First-principles data

* Pt9CuSn2 in P4/mmm, tetragonal, silver-for-platinum substitution (site 4 of 4), 1 in 18: r2SCAN+SOC density of states N(E) averaged over approximately E_F ± 0.4 eV 0.644 states/eV per atom
* TaMoSe3Te in Pmm2, orthorhombic, iron-for-molybdenum substitution (next to 4 Se and 2 Te), 12.5% Fe: r2SCAN+rVV10 (remark: doubtful: the cells may be in different spin or electronic states, so their differences needn't come from the stated change) density of states N(E) averaged over approximately E_F ± 0.4 eV 0.402 states/eV per atom
* SrPd3P in Pm, monoclinic, carbon-for-phosphorus substitution, 1 in 6: DFT (r2SCAN) density of states N(E) averaged over approximately E_F ± 0.4 eV 0.373 states/eV per atom
* Nb6WRh in I4/mmm, tetragonal, neutral rhodium on the niobium site (8-fold site), 32-atom cell: r2SCAN+SOC density of states N(E) averaged over approximately E_F ± 0.4 eV 0.762 states/eV per atom
* CaCuO2 in P4/mmm, tetragonal, vanadium-for-copper substitution, 1 in 8: DFT (PBEsol) density of states N(E) averaged over approximately E_F ± 0.4 eV 0.222 states/eV per atom, spin polarisation in the vicinity of the Fermi level -2.43 %, net magnetic moment of the simulation cell (spin only) 0.532 Bohr magnetons, max. atomic spin moment m_s 0.194 Bohr magnetons
* La2PdCu3As4 in C222, orthorhombic: r2SCAN+SOC density of states N(E) averaged over approximately E_F ± 0.4 eV 0.299 states/eV per atom
* WVS2Se2 in P1, neutral V vacancy (next to 1 S and 5 Se), 24-atom cell: r2SCAN+SOC density of states N(E) averaged over approximately E_F ± 0.4 eV 0.357 states/eV per atom
* LaAl3Si in I4mm, Ga substituting for Al (5-fold site), 1 in 15: vdW-DF3-opt2 density of states N(E) averaged over approximately E_F ± 0.4 eV 0.443 states/eV per atom